When monoclinic As$_2$Te$_2$Se (space group P2$_1$/m) is calculated with PET-OMat-S (machine-learned potential), the formation energy is 0.00 eV per atom.